Crystal	Space group	Case	Functional	Calculated largest energy gap near the Fermi level [eV]	Calculated ε(lowest unoccupied) − ε(highest occupied) [eV]
Rb3NaW2O8	P-3m1, no. 164	vanadium incorporated on the tungsten sublattice, substitution level 1/6	r2SCAN	4.441	0.000
magnesium cyanamide (MgCN2)	R-3m, no. 166	point defect Pb_Mg, doped with 12.5% lead	DD-r²SCANH	5.068	5.068
Bi3O4Br	P4/mmm, no. 123	neutral point defect Bi_i, 32 atoms/cell	r2SCAN	0.829	0.000
PbBPO5	P3121	-	HSE06	6.005	6.005